First-principles data

r2SCAN+rVV10 run on Cd2Zn2STe3 in Pm finished: computed smallest direct gap = 0.377 eV
HSE06 hybrid DFT run on GePbS₄ in I4̄, #82 finished: computed smallest direct gap = 2.342 eV, hole mass (harmonic mean over directions) = 0.690 m_e
PBE0 run on GaLiPtTi in F4̄3m, #216 finished: computed smallest direct gap = 2.874 eV
HSE06 hybrid DFT run on BaCa₄Te₅ in C2/m, #12, -4.5% biaxial strain parallel to (001) finished: computed smallest direct gap = 2.551 eV